Calculated properties

Within DFT-PBEsol, trigonal Cs₂AgRhCl₆ (P3̄m1, no. 164) ((101̄0) biaxial strain, ε = -1%) is found to have a lowest zone-center optical phonon frequency (negative if imaginary) of 40.92 1/cm, an average high-frequency dielectric constant of 3.488 and a long-wavelength refractive index n_∞ averaged over polarisation directions of 1.867.

Within DFT (LDA), CaMg (Cmmm) is found to have a density of electronic states g(E) within roughly 0.4 eV on either side of the Fermi level of 0.837 states/eV per atom.

Within SCAN0, In5P2AsSb2 (I-4m2) is found to have a calculated lowest direct bandgap of 0.983 eV.

Within AM05, Ba3Mg2ZnCu6 (C2/m) (remark: doubtful: it includes the strain energy of another functional's geometry) is found to have a heat of formation of -0.02 eV per atom.

Within MACE-MPA-0 (machine-learned potential), orthorhombic Zr₂Nb₂CN₃ (Cmmm, no. 65) (remark: without LO-TO splitting) is found to have an ω_max(Γ) of 573 1/cm.

hexagonal SrNi₂Zn₃ (P6/mmm, no. 191) was studied in DFT-PBEsol, where its (ρλ)_ab equals 13.10 10⁻¹⁶ Ω m², its ρλ along the c-axis equals 6.580 10⁻¹⁶ Ω m², its ν_VRH equals 0.296, its polycrystalline longitudinal elastic wave velocity v_l equals 4.643 km/s, its polycrystalline shear wave velocity equals 2.498 km/s and its Debye temperature from elastic wave velocities equals 329.2 K.

rhombohedral ordered Ga₀.₄In₀.₆N (R3m, no. 160) was studied in DFT-r2SCAN, where its ρ_calc equals 6.622 g/cm3, its mean nearest-neighbour distance equals 2.025 Å, its lattice parameter along the a axis equals 3.391 Å, its c-axis length equals 41.85 Å and its avg. NN distance at the In site (4 neighbors) equals 2.131 Å.

cubic Ca₃AlN (Pm3̄m, no. 221) (using the Ca₃GaN cell parameters) was studied in DFT-r2SCAN, where its mean nearest-neighbour distance equals 2.626 Å and its avg. NN distance at the Al site (12 neighbors) equals 3.430 Å.

Within optPBE-vdW, LaZn2Al2 (P4/mmm) is found to have a lowest zone-center optical phonon frequency (negative if imaginary) of 110.0 1/cm.

Within PET-MAD-S 1.6 (machine-learned potential), orthorhombic InAl₂Ga₂As₅ (Imm2, no. 44) is found to have an atomic volume of 23.9 Å³ per atom.

Within MACE-MPA-0 (machine-learned potential), Ti₂InN MAX phase (remark: without LO-TO splitting) is found to have an ω_max(Γ) of 504 1/cm.

rhombohedral Ba₄MgS₅ (R3̄m, no. 166) was studied in DFT-PBEsol, where its atomic volume equals 28.5 Å³ per atom.

rhombohedral ordered Mg₀.₅Cd₀.₅O (R3̄m, no. 166) was studied in AFQMC, where its cohesive energy equals 4.137 eV per atom.

trigonal Hf₂SnPtTe₈ (P3m1, no. 156) was studied in optB86b-vdW, where its density of electronic states g(E) within roughly 0.4 eV on either side of the Fermi level equals 0.338 states/eV per atom.

orthorhombic SnCSi (Imm2, no. 44) ((001)-plane biaxial strain: +2.4%, cell clamped out of plane) was studied in CHGNet 0.3.0 (machine-learned potential), where its elastic strain energy equals 14.66 meV per atom and its average in-plane stress (tensile positive) equals 5.282 GPa.

Measurements on AlN (F-43m) find an electronic permittivity of 4.2 (zinc blende). Measurements on AlN (wurtzite, P63mc) find a refractive index of 2.25 (at 400 nm). zinc-blende aluminum nitride was studied in r2SCAN+D4, where its average high-frequency dielectric constant equals 4.243, its long-wavelength refractive index n_∞ averaged over polarisation directions equals 2.060 and its birefringence Δn (n_e − n_o) equals 0.000.

Within PET-OMat-S+D3(BJ) (machine-learned potential), ZrSn2S3Se3 (P3m1) (remark: without LO-TO splitting) is found to have an ω_max(Γ) of 323 1/cm.

Pd2RhAl (P4/mmm) was studied in optB86b-vdW, where its lowest zone-center optical phonon frequency (negative if imaginary) equals 123.7 1/cm.

Ta5Rh (P4/mmm) was studied in DFT-PBEsol, where its B_0 equals 225 GPa.

hexagonal La₃CuSnSe₇ (P6₃, no. 173) ([112̄0] axis strained by -4.5%, remaining dimensions unchanged) was studied in DFT-PBEsol (remark: without LO-TO splitting), where its ω_max(Γ) equals 260 1/cm.

monoclinic HfTeSe (C2/m, no. 12) was studied in rVV10, where its density of electronic states g(E) within roughly 0.2 eV on either side of the Fermi level equals 0.118 states/eV per atom.

Within DFT-HSE06, hexagonal ZnSn (P6̄m2, no. 187) is found to have a density of electronic states g(E) within roughly 0.2 eV on either side of the Fermi level of 0.365 states/eV per atom and an average electron speed at the Fermi level of 15.18 10⁵ m/s.

Within SCAN+rVV10, tetragonal W₂B (ditungsten boride) (I4/mcm, no. 140) (ε_[100] = +4.5%, uniaxial) is found to have a density of electronic states g(E) within roughly 0.2 eV on either side of the Fermi level of 0.515 states/eV per atom, an elastic strain energy of 28.74 meV per atom and a uniaxial stress σ (positive in tension) of 16.52 GPa.

tetragonal yttrium oxyfluoride (P4/nmm, no. 129) (+3% [110]/[001] shear strain) was studied in DFT-r2SCAN (remark: without LO-TO splitting), where its ω_max(Γ) equals 548 1/cm.